Calculated properties

V_O in amorphous In-Ga-Zn-O (In:Ga:Zn = 1:3:6 at. ratio), E$_F$ at the CBM, referenced to ½O$_2$ by HSE06 (relaxed in HSE06) (remark: a learned potential made the glass; not checked against measurements; some of its traps are shallow in r2SCAN, and may ionise in a larger cell) -> site-to-site variation (standard deviation) of ΔH$_f$ for the defect with charge 0 0.27 eV
ordered Ga$_{0.125}$Al$_{0.875}$N (space group No. 8), tungsten in an interstitial position, chemically ordered alloy by hybrid DFT (HSE06) (remark: a lower state may be missing; spin-orbit coupling matters here, and is left out; less sure for a partly filled d or f shell; a charge may not be stable; the host's gap may be too narrow; this method missed its lab check) -> (0/2−) transition level above the valence band 5.09 eV, (0/2−) transition level below the conduction band 0.14 eV
clean Ta(110), ordered monolayer of the thiol C10H5F17S (R-SH → RS* + ½ H2, R = 1H,1H,2H,2H-perfluorodecyl), surface density 3.26 molecules per nm², 1 in each cell by rev-vdW-DF2 (remark: this kind of calculation missed its lab check; such tilts were far too large) -> tail-group tilt (from surface normal) 36 deg
one Zr dopant at a first-layer Mo lattice site of the Mo(110) slab by RPBE on rescaled rev-vdW-DF2 geometries (remark: the same calculation in rev-vdW-DF2 missed its lab check on pure metals) -> reaction energy ΔE for host + Zr(s) → Zr-substituted host + Mo(s) -1.03 eV, segregation energy E$_{seg}$ with respect to the same type of site at a depth of 4.4 Å (negative if this site is favoured) -0.84 eV
gas-phase ion-pair formation e⁻ + PO(OMe)2 → P(OMe)2⁺ + O⁻ + e⁻ by r2SCAN-D4//ωB97X-D3(BJ) (remark: not checked against measurements) -> thermochemical threshold E$_{th}$(0 K) 10.64 eV
CH$_4$* → CH$_3$* + H* on Ru(0001) precovered with 5.9 I/nm², in-plane cell area 1.02 nm² by harmonic transition-state theory on optB88-vdW//rev-vdW-DF2 (remark: the same calculation in rev-vdW-DF2 missed its lab check on clean surfaces' barriers) -> log10 of the forward rate constant in s⁻¹ at 200 °C 2.2, log10 of the forward rate constant in s⁻¹ at 300 °C 3.6, log10 of the forward rate constant in s⁻¹ at 400 °C 4.6, log10 of the site-normalized backward rate constant in s⁻¹ at unit coverages, 300 °C 9.0, log10 of the reactive uptake coefficient at 300 °C, excluding site blocking by the layer -6.4
gaseous Mo(NtBu)2Cl2, name: bis(tert-butylimido)dichloromolybdenum by B2GP-PLYP-D3(BJ)//ωB97X-D3(BJ) (remark: not checked against measurements) -> vertical electron affinity 0.55 eV, EA_ad 1.29 eV, first VDE of the corresponding monoanion 1.75 eV
β-silicon nitride, platinum replacing silicon, spin-polarized, total moment 1 μB at charge state +1 and 0 μB at charge state 0 by DD-r2SCAN -> generalized coordinate change ΔQ, charge states +1/0 1.58 amu^½ Å, largest shift in atomic position between the relaxed +1 and 0 charge states 0.09 Å
transition state of the gas-phase ligand exchange Cu(iPr-amd) + BH3 → CuH + BH2N(C(CH3)(NCH(CH3)2))(CH(CH3)2), singlet path, step 2 of 2; iPr-amd: N,N'-diisopropylacetamidinate by ωB97X-D3(BJ) -> imaginary frequency magnitude 360 cm-1, r_Cu–B (extra reactant–reactant bond) 2.15 Å, Cu-B MBO (additional reactant–reactant bond) 0.46, Hirshfeld fragment charge (first reactant) 0.35 e
a-InGaZnO (In:Ga:Zn = 2:1:1), Ga atom (bonded to 5 O; 2.77 Å from the defect) at an O vacancy holding two H (charge 0; as two H on metals; the missing O was bonded to 2 Ga and 1 Zn; nearest metals Ga at 1.9 Å, Zn at 1.9 Å, Ga at 2.2 Å, Ga at 2.8 Å and In at 3.6 Å) by HSE06 on r2SCAN geometries (remark: such values missed their lab check; a learned potential made the glass; includes a lasting rearrangement of the glass; the sign means little, as η is near 1) -> nuclear quadrupole coupling constant C_Q of ⁷¹Ga 8.1 MHz
(101) surface of α-cristobalite SiO$_2$ with a single-silanol density of 4.9 nm⁻², Hf atom (in Cl3H3HfO4Ta; bonded to 2 O and 3 Cl, and to O of the surface) of the adsorbed product of the step Ta-O-H* + HfCl4 → Ta-O-HfCl3* + HCl (earlier: TaCl5 binds at O-H and loses Cl as HCl, then H2O replaces the grafted group's Cl with OH, releasing HCl (four times)), surface coverage 0.61 nm⁻² by r2SCAN on r2SCAN+rVV10 geometries (remark: the product may have lower forms) -> Bader charge on Hf in the ground state 2.48 e, net Bader charge of the core-ionized hafnium atom, core-hole charge included 2.53 e, core-hole-induced increase in the adsorbate's Bader electron count (overestimates CT) 0.14
diamond cubic silicon, native silicon interstitial, charge 0, Cs but nearly C2v symmetry, atom: the defect's Si, with 6 Si as neighbours by PBEsol at r2SCAN's lattice (remark: the structure may be metastable in r2SCAN) -> highest single-atom vibrational wavenumber in a 64-site cell with one k-point and all other atoms frozen 360 cm-1
gas-phase dissociative ionization e⁻ + CuCl(NCMe) → CuCl⁺ + MeCN + 2 e⁻, NCMe: acetonitrile by B2GP-PLYP-D3(BJ)//ωB97X-D3(BJ) (remark: not checked against measurements) -> thermochemical threshold E$_{th}$(0 K) 12.02 eV
otherwise H-passivated Ge(001) 2×1 strained −1.5% in plane, reaction Cl* + H* → HCl(g) (recombinative desorption) at the two atoms of one dimer (Ge-Cl and Ge-H), A = 2.48 nm² per surface cell by transition-state theory on HSE06-D3(BJ)//r2SCAN+rVV10 (remark: r2SCAN+rVV10 missed its lab check on barriers; the products lie above the transition state) -> log10 of the rate coefficient for crossing the barrier, in s⁻¹, at 300 °C -2.1, log10 of the rate coefficient for crossing the barrier, in s⁻¹, at 400 °C 0.2, log10 of the rate coefficient for crossing the barrier, in s⁻¹, at 500 °C 1.9
wurtzite zinc(II) oxide, complex formed by a native zinc interstitial and nitrogen replacing oxygen, charge +2, spin 1/2, about C1 symmetry, nucleus: O with 4 Zn at 1.92 to 2.02 Å, 3.22 Å from the atom with the most spin by DD-PBE0 on HSE06 geometries -> ¹⁷O isotropic hyperfine coupling constant -5.68 MHz, oxygen-17 anisotropic hyperfine constant b, defined by A∥ = a + 2b -7.28 MHz, electric quadrupole interaction constant eQV_zz/h of O-17 -1.05 MHz, Voronoi spin population of the atom 0.040 electrons
pseudomorphic Ta on bare TiN(111), ending in Ti by rev-vdW-DF2 (remark: the same calculation in r2SCAN+rVV10 missed its lab check on wetting; the slab's magnetism may be an artefact) -> formation energy per atom of monolayer 1 relative to the unstrained bulk metal (negative = wetting) 0.24 eV, per-atom energy of added monolayer 2 with the unstrained bulk metal as zero 0.02 eV, per-atom energy of added monolayer 3 with the unstrained bulk metal as zero 0.11 eV, excess surface energy of the monolayer-covered substrate over the bare substrate, bulk-metal reference 0.50 J m-2, E$_b$(1 ML) = (E$_{slab}$ + N E$_{atom}$ − E$_{ML}$/slab)/N 8.01 eV